Calculated properties

triclinic Ca13Rh2 (P-1), (10-3) slab, terminated by Ca (out of Ca13Rh2) over Ca12Rh2 (out of Ca13Rh2) and Ca13Rh2 | r2SCAN meta-GGA | outward relaxation of surface Ca atoms relative to the slab center -0.05 Å
tetragonal VO(PO4) (P4/n), Cl-on-O substitution (Cl_O), 2c (0.25, 0.25, 0.75) | r2SCAN+rVV10 with HSE06 band edges (remark: further charges may be stable) | luminescence band width at 300 K for capture of a hole by the defect with charge 0 0.53 eV
orthorhombic PbO, missing Pb atom (VPb), in the growth regime where the defect forms most readily | r2SCAN+rVV10 with HSE06 band edges | defect formation energy at mid-gap 1.59 eV
trigonal Bi2In2Te5 (P-3m1), (10-11) slab, terminated by a half layer of Te over Te and Te | r2SCAN+rVV10 | surface energy γ 0.48 J/m2